Relaxed structures from a DFT study of the etch step (*Si)3Si(CH3) + H2O(g) → (*Si)2Si(CH3)(OH) + *SiH (H2O breaking the Si-Si back bond) on Si(111), with one H on each top Si atom

They can include metastable forms, forms that only their symmetry keeps from distorting, and reference structures, such as a clean host or a free molecule. Many lattices were held, and may come from another functional. Learned potentials proposed many of the starting structures, and made any amorphous part.

A slab (1 C, 20 H and 54 Si atoms), relaxed in r2SCAN+rVV10 with the first 27 atoms held:
75
Lattice="11.531 0 0 -5.7655 9.9861 0 0 0 22.5" pbc="T T F"
H 1.922 1.11 6
H 5.765 1.11 6
H 9.609 1.11 6
H 0 4.438 6
H 3.844 4.438 6
H 7.687 4.438 6
H -1.922 7.767 6
H 1.922 7.767 6
H 5.766 7.767 6
Si 1.922 1.11 7.496
Si 5.765 1.11 7.496
Si 9.609 1.11 7.496
Si 0 4.438 7.496
Si 3.844 4.438 7.496
Si 7.687 4.438 7.496
Si -1.922 7.767 7.496
Si 1.922 7.767 7.496
Si 5.766 7.767 7.496
Si 0 0 8.28
Si 3.844 0 8.28
Si 7.687 0 8.28
Si -1.922 3.329 8.28
Si 1.922 3.329 8.28
Si 5.766 3.329 8.28
Si -3.844 6.657 8.28
Si 0 6.657 8.28
Si 3.844 6.657 8.28
Si 0.001 0 10.629
Si 3.844 0.001 10.628
Si 7.688 0.001 10.628
Si -1.922 3.329 10.628
Si 1.923 3.328 10.627
Si 5.766 3.329 10.627
Si -3.844 6.657 10.628
Si 0.001 6.657 10.628
Si 3.845 6.657 10.627
Si 0.001 2.219 11.413
Si 3.845 2.22 11.413
Si 7.688 2.219 11.414
Si -1.921 5.548 11.412
Si 1.925 5.547 11.411
Si 5.766 5.547 11.412
Si -3.842 8.876 11.413
Si 0.001 8.877 11.413
Si 3.845 8.876 11.413
Si 0.001 2.22 13.762
Si 3.845 2.232 13.761
Si 7.689 2.22 13.764
Si -1.918 5.549 13.762
Si 1.936 5.541 13.759
Si 5.757 5.542 13.761
Si -3.842 8.877 13.763
Si 0.002 8.877 13.763
Si 3.845 8.876 13.763
Si 1.926 1.112 14.52
Si 5.764 1.112 14.52
Si 9.611 1.109 14.523
Si 0.006 4.44 14.518
Si 7.688 4.442 14.519
Si -1.92 7.768 14.522
Si 1.924 7.762 14.518
Si 5.767 7.763 14.52
Si 3.847 4.438 14.567
H 1.923 1.109 16.016
H 5.767 1.109 16.016
H 9.612 1.109 16.019
H 0.002 4.439 16.015
H 7.692 4.44 16.016
H -1.919 7.767 16.018
H 1.924 7.766 16.015
H 5.767 7.768 16.016
C 3.844 4.443 16.454
H 2.947 3.949 16.839
H 4.72 3.914 16.841
H 3.864 5.467 16.838

A slab (1 C, 22 H, 1 O and 54 Si atoms), relaxed in r2SCAN+rVV10 with the first 27 atoms held:
78
Lattice="11.531 0 0 -5.7655 9.9861 0 0 0 25" pbc="T T F"
H 1.922 1.11 6
H 5.765 1.11 6
H 9.609 1.11 6
H 0 4.438 6
H 3.844 4.438 6
H 7.687 4.438 6
H -1.922 7.767 6
H 1.922 7.767 6
H 5.766 7.767 6
Si 1.922 1.11 7.496
Si 5.765 1.11 7.496
Si 9.609 1.11 7.496
Si 0 4.438 7.496
Si 3.844 4.438 7.496
Si 7.687 4.438 7.496
Si -1.922 7.767 7.496
Si 1.922 7.767 7.496
Si 5.766 7.767 7.496
Si 0 0 8.28
Si 3.844 0 8.28
Si 7.687 0 8.28
Si -1.922 3.329 8.28
Si 1.922 3.329 8.28
Si 5.766 3.329 8.28
Si -3.844 6.657 8.28
Si 0 6.657 8.28
Si 3.844 6.657 8.28
Si 0 -0.001 10.628
Si -1.921 3.328 10.628
Si 1.923 3.329 10.628
Si 5.765 3.33 10.627
Si 0.003 6.657 10.628
Si 3.845 6.656 10.628
Si 7.686 6.657 10.629
Si -1.921 9.985 10.628
Si 1.921 9.984 10.628
Si 0.002 2.218 11.414
Si 3.845 2.218 11.41
Si 7.687 2.217 11.411
Si -1.92 5.548 11.408
Si 1.925 5.547 11.415
Si 5.766 5.547 11.418
Si -3.843 8.876 11.413
Si 0 8.875 11.417
Si 3.844 8.876 11.412
Si 0.003 2.218 13.765
Si 3.843 2.232 13.757
Si 7.688 2.212 13.76
Si 1.938 5.542 13.764
Si 5.751 5.546 13.77
Si -1.914 5.551 13.757
Si -3.847 8.876 13.763
Si 0.001 8.874 13.769
Si 3.845 8.875 13.761
Si 1.929 1.109 14.521
Si 5.76 1.111 14.519
Si 9.612 1.107 14.523
Si 0.007 4.439 14.519
Si 7.69 4.438 14.499
Si -1.925 7.767 14.524
Si 1.926 7.763 14.525
Si 5.764 7.768 14.529
Si 3.844 4.433 14.576
H 1.929 1.108 16.017
H 5.768 1.112 16.016
H 9.608 1.108 16.019
H -0.006 4.441 16.016
H 7.715 4.422 16.001
H -1.933 7.756 16.02
H 1.935 7.769 16.021
H 5.762 7.782 16.022
C 3.832 4.404 16.46
H 4.656 3.791 16.837
H 2.893 3.976 16.827
H 3.949 5.408 16.876
H 6.962 5.75 17.287
O 6.477 6.159 18.013
H 6.766 5.675 18.793

A slab (1 C, 22 H, 1 O and 54 Si atoms), relaxed in r2SCAN+rVV10 with the first 27 atoms held:
78
Lattice="11.531 0 0 -5.7655 9.9861 0 0 0 25" pbc="T T F"
H 1.922 1.11 6
H 5.765 1.11 6
H 9.609 1.11 6
H 0 4.438 6
H 3.844 4.438 6
H 7.687 4.438 6
H -1.922 7.767 6
H 1.922 7.767 6
H 5.766 7.767 6
Si 1.922 1.11 7.496
Si 5.765 1.11 7.496
Si 9.609 1.11 7.496
Si 0 4.438 7.496
Si 3.844 4.438 7.496
Si 7.687 4.438 7.496
Si -1.922 7.767 7.496
Si 1.922 7.767 7.496
Si 5.766 7.767 7.496
Si 0 0 8.28
Si 3.844 0 8.28
Si 7.687 0 8.28
Si -1.922 3.329 8.28
Si 1.922 3.329 8.28
Si 5.766 3.329 8.28
Si -3.844 6.657 8.28
Si 0 6.657 8.28
Si 3.844 6.657 8.28
Si 3.843 0.001 10.627
Si 7.688 0 10.628
Si -1.922 3.327 10.627
Si 1.924 3.328 10.629
Si 5.765 3.328 10.626
Si -3.844 6.656 10.628
Si 0.003 6.655 10.628
Si 3.845 6.656 10.628
Si -5.763 9.984 10.625
Si 0.002 2.218 11.406
Si 3.844 2.22 11.415
Si 7.687 2.218 11.414
Si -1.92 5.546 11.411
Si 1.926 5.546 11.422
Si 5.766 5.545 11.414
Si -3.842 8.874 11.416
Si 0.001 8.876 11.41
Si 3.847 8.876 11.407
Si 0.003 2.209 13.756
Si 3.844 2.234 13.766
Si 7.688 2.221 13.763
Si -1.924 5.548 13.761
Si 1.942 5.538 13.777
Si 5.756 5.54 13.762
Si -3.84 8.876 13.768
Si 0 8.882 13.76
Si 3.855 8.877 13.757
Si 1.928 1.11 14.525
Si 5.764 1.113 14.523
Si 9.61 1.108 14.521
Si 0 4.43 14.504
Si 7.686 4.441 14.523
Si -1.915 7.766 14.526
Si 1.928 7.771 14.503
Si 5.771 7.761 14.523
Si 3.852 4.436 14.586
H 1.918 1.112 16.021
H 5.772 1.106 16.019
H 9.613 1.103 16.017
H -0.029 4.397 16.002
H 7.692 4.438 16.02
H -1.908 7.763 16.022
H 1.945 7.813 16.002
H 5.765 7.769 16.019
C 3.879 4.435 16.469
H 4.765 3.906 16.836
H 2.992 3.944 16.878
H 3.902 5.454 16.864
H 1.321 6.754 17.525
H 0.573 5.437 17.552
O 1.085 6.029 18.113

A slab (1 C, 22 H, 1 O and 54 Si atoms), relaxed in r2SCAN+rVV10 with the first 27 atoms held:
78
Lattice="11.531 0 0 -5.7655 9.9861 0 0 0 25" pbc="T T F"
H 1.922 1.11 6
H 5.765 1.11 6
H 9.609 1.11 6
H 0 4.438 6
H 3.844 4.438 6
H 7.687 4.438 6
H -1.922 7.767 6
H 1.922 7.767 6
H 5.766 7.767 6
Si 1.922 1.11 7.496
Si 5.765 1.11 7.496
Si 9.609 1.11 7.496
Si 0 4.438 7.496
Si 3.844 4.438 7.496
Si 7.687 4.438 7.496
Si -1.922 7.767 7.496
Si 1.922 7.767 7.496
Si 5.766 7.767 7.496
Si 0 0 8.28
Si 3.844 0 8.28
Si 7.687 0 8.28
Si -1.922 3.329 8.28
Si 1.922 3.329 8.28
Si 5.766 3.329 8.28
Si -3.844 6.657 8.28
Si 0 6.657 8.28
Si 3.844 6.657 8.28
Si 0.003 -0.001 10.627
Si 3.843 0 10.628
Si 7.688 -0.001 10.628
Si -1.922 3.327 10.628
Si 1.923 3.329 10.629
Si 5.765 3.327 10.627
Si -3.843 6.657 10.628
Si 0.004 6.654 10.629
Si 3.845 6.656 10.628
Si 0.001 2.218 11.413
Si 3.844 2.219 11.414
Si 7.688 2.217 11.414
Si -1.92 5.546 11.412
Si 1.927 5.546 11.421
Si 5.767 5.546 11.41
Si -3.842 8.875 11.416
Si 0 8.875 11.409
Si 3.846 8.876 11.409
Si 0.002 2.217 13.763
Si 3.842 2.232 13.763
Si 7.688 2.218 13.764
Si -1.919 5.543 13.762
Si 1.938 5.533 13.775
Si 5.756 5.538 13.757
Si -3.844 8.876 13.768
Si -0.004 8.88 13.757
Si 3.853 8.878 13.758
Si 1.926 1.11 14.525
Si 5.762 1.111 14.52
Si 9.611 1.109 14.525
Si 0.002 4.435 14.525
Si 7.686 4.439 14.519
Si -1.919 7.763 14.521
Si 1.925 7.768 14.497
Si 5.768 7.757 14.522
Si 3.854 4.434 14.582
H 1.921 1.111 16.021
H 5.768 1.103 16.016
H 9.611 1.103 16.02
H -0.004 4.427 16.02
H 7.688 4.436 16.015
H -1.908 7.761 16.017
H 1.932 7.81 15.998
H 5.759 7.763 16.018
C 3.898 4.424 16.464
H 4.739 3.818 16.816
H 2.974 4.02 16.885
H 4.021 5.437 16.857
H 1.468 6.536 17.341
O 1.379 5.9 18.061
H 0.558 6.149 18.498

A slab (1 C, 22 H, 1 O and 54 Si atoms), relaxed in r2SCAN+rVV10 with the first 27 atoms held:
78
Lattice="11.531 0 0 -5.7655 9.9861 0 0 0 25" pbc="T T F"
H 1.922 1.11 6
H 5.765 1.11 6
H 9.609 1.11 6
H 0 4.438 6
H 3.844 4.438 6
H 7.687 4.438 6
H -1.922 7.767 6
H 1.922 7.767 6
H 5.766 7.767 6
Si 1.922 1.11 7.496
Si 5.765 1.11 7.496
Si 9.609 1.11 7.496
Si 0 4.438 7.496
Si 3.844 4.438 7.496
Si 7.687 4.438 7.496
Si -1.922 7.767 7.496
Si 1.922 7.767 7.496
Si 5.766 7.767 7.496
Si 0 0 8.28
Si 3.844 0 8.28
Si 7.687 0 8.28
Si -1.922 3.329 8.28
Si 1.922 3.329 8.28
Si 5.766 3.329 8.28
Si -3.844 6.657 8.28
Si 0 6.657 8.28
Si 3.844 6.657 8.28
Si 0.001 0 10.627
Si 3.846 0 10.628
Si -1.921 3.327 10.628
Si 1.924 3.327 10.627
Si 5.767 3.328 10.627
Si 0.002 6.656 10.627
Si 3.845 6.656 10.627
Si 7.687 6.655 10.629
Si 1.921 9.985 10.628
Si 0.002 2.219 11.412
Si 3.846 2.219 11.413
Si 7.689 2.217 11.413
Si -1.92 5.547 11.412
Si 1.925 5.546 11.411
Si 5.765 5.546 11.418
Si -3.842 8.876 11.411
Si 0.001 8.874 11.416
Si 3.845 8.875 11.411
Si 0.003 2.218 13.763
Si 3.849 2.232 13.761
Si 7.689 2.217 13.763
Si -1.92 5.544 13.762
Si 1.938 5.537 13.759
Si 5.756 5.533 13.77
Si -3.837 8.88 13.761
Si 0.004 8.875 13.768
Si 3.841 8.876 13.761
Si 1.93 1.114 14.52
Si 5.766 1.11 14.523
Si 9.612 1.108 14.524
Si 0.006 4.439 14.519
Si 7.691 4.435 14.526
Si -1.919 7.763 14.523
Si 1.925 7.757 14.522
Si 5.769 7.764 14.502
Si 3.843 4.434 14.579
H 1.926 1.111 16.016
H 5.77 1.112 16.019
H 9.613 1.106 16.019
H 0.002 4.437 16.015
H 7.697 4.432 16.021
H -1.928 7.761 16.02
H 1.931 7.761 16.019
H 5.767 7.796 16.004
C 3.811 4.43 16.461
H 2.949 3.861 16.823
H 4.721 3.988 16.876
H 3.734 5.448 16.854
H 6.222 6.484 17.384
O 6.284 5.881 18.134
H 7.096 6.143 18.58

A slab (1 C, 22 H, 1 O and 54 Si atoms), relaxed in r2SCAN+rVV10 with the first 27 atoms held:
78
Lattice="11.531 0 0 -5.7655 9.9861 0 0 0 25" pbc="T T F"
H 1.922 1.11 6
H 5.765 1.11 6
H 9.609 1.11 6
H 0 4.438 6
H 3.844 4.438 6
H 7.687 4.438 6
H -1.922 7.767 6
H 1.922 7.767 6
H 5.766 7.767 6
Si 1.922 1.11 7.496
Si 5.765 1.11 7.496
Si 9.609 1.11 7.496
Si 0 4.438 7.496
Si 3.844 4.438 7.496
Si 7.687 4.438 7.496
Si -1.922 7.767 7.496
Si 1.922 7.767 7.496
Si 5.766 7.767 7.496
Si 0 0 8.28
Si 3.844 0 8.28
Si 7.687 0 8.28
Si -1.922 3.329 8.28
Si 1.922 3.329 8.28
Si 5.766 3.329 8.28
Si -3.844 6.657 8.28
Si 0 6.657 8.28
Si 3.844 6.657 8.28
Si 3.851 0.041 10.648
Si 1.916 3.323 10.646
Si 5.76 3.339 10.63
Si 9.598 3.315 10.626
Si 0.036 6.641 10.647
Si 3.847 6.646 10.63
Si -3.788 6.692 10.575
Si 1.909 9.979 10.629
Si 5.749 9.982 10.626
Si 5.838 5.59 11.295
Si -0.013 2.212 11.422
Si 7.67 2.21 11.414
Si -1.913 5.541 11.376
Si -3.842 8.889 11.378
Si -0.011 8.868 11.421
Si 3.829 8.864 11.413
Si 3.836 2.263 11.502
Si 1.954 5.517 11.501
Si 5.814 5.573 13.601
H 4.527 4.822 13.656
Si -2.012 5.527 13.706
Si -3.908 8.804 13.708
Si -0.051 2.188 13.776
Si 7.631 2.186 13.765
Si -0.042 8.849 13.773
Si 3.786 8.84 13.765
Si 3.76 2.191 13.894
Si 1.862 5.484 13.891
Si 1.843 0.991 14.511
Si 9.554 1.075 14.523
Si -0.138 4.427 14.508
Si 7.621 4.412 14.49
Si -1.979 7.733 14.499
Si 5.707 7.717 14.491
Si 5.717 1.075 14.564
Si 1.869 7.735 14.563
Si 3.287 4.111 15.218
O 4.6 4.862 15.949
H 1.804 0.87 15.999
H 9.564 1.079 16.02
H -0.262 4.459 15.996
H 7.623 4.478 15.982
H -1.998 7.719 15.996
H 5.766 7.687 15.983
H 5.788 1.05 16.059
H 1.882 7.806 16.058
H 1.413 3.047 16.602
C 2.349 3.573 16.77
H 4.556 4.852 16.91
H 2.999 2.914 17.357
H 2.126 4.465 17.367

A slab (1 C, 22 H, 1 O and 54 Si atoms), relaxed in r2SCAN+rVV10 with the first 27 atoms held:
78
Lattice="11.531 0 0 -5.7655 9.9861 0 0 0 25" pbc="T T F"
H 1.922 1.11 6
H 5.765 1.11 6
H 9.609 1.11 6
H 0 4.438 6
H 3.844 4.438 6
H 7.687 4.438 6
H -1.922 7.767 6
H 1.922 7.767 6
H 5.766 7.767 6
Si 1.922 1.11 7.496
Si 5.765 1.11 7.496
Si 9.609 1.11 7.496
Si 0 4.438 7.496
Si 3.844 4.438 7.496
Si 7.687 4.438 7.496
Si -1.922 7.767 7.496
Si 1.922 7.767 7.496
Si 5.766 7.767 7.496
Si 0 0 8.28
Si 3.844 0 8.28
Si 7.687 0 8.28
Si -1.922 3.329 8.28
Si 1.922 3.329 8.28
Si 5.766 3.329 8.28
Si -3.844 6.657 8.28
Si 0 6.657 8.28
Si 3.844 6.657 8.28
Si 1.917 3.326 10.649
Si 5.756 3.326 10.629
Si 9.599 3.317 10.626
Si -3.786 6.694 10.572
Si 3.834 6.65 10.63
Si 1.909 9.978 10.629
Si 5.75 9.985 10.626
Si 3.852 0.044 10.65
Si 0.042 6.641 10.651
Si 5.829 5.585 11.255
Si -0.012 2.213 11.426
Si 7.672 2.21 11.413
Si -1.911 5.545 11.371
Si -3.841 8.891 11.374
Si -0.011 8.868 11.422
Si 3.83 8.867 11.416
Si 3.832 2.264 11.518
Si 1.956 5.513 11.522
Si 5.838 5.599 13.546
H 4.563 4.852 13.741
Si -1.994 5.543 13.7
Si -3.893 8.815 13.703
Si -0.05 2.193 13.779
Si 7.628 2.183 13.765
Si 3.785 8.845 13.768
Si -0.033 8.852 13.773
Si 3.762 2.204 13.916
Si 1.887 5.476 13.924
Si 1.845 0.995 14.512
Si 9.556 1.08 14.528
Si -0.131 4.434 14.51
Si 7.636 4.418 14.458
Si -1.971 7.742 14.499
Si 5.719 7.731 14.476
Si 5.716 1.075 14.571
Si 1.874 7.734 14.572
Si 3.253 4.075 15.321
H 5.317 4.962 15.864
H 1.802 0.85 15.997
H 9.56 1.085 16.023
H -0.295 4.471 15.992
H 7.584 4.506 15.952
H 5.777 7.649 15.966
H -1.997 7.722 15.994
H 5.802 1.045 16.063
H 1.887 7.826 16.065
O 4.46 4.741 16.24
H 1.288 3.005 16.584
C 2.225 3.514 16.792
H 2.858 2.851 17.391
H 2.011 4.404 17.394
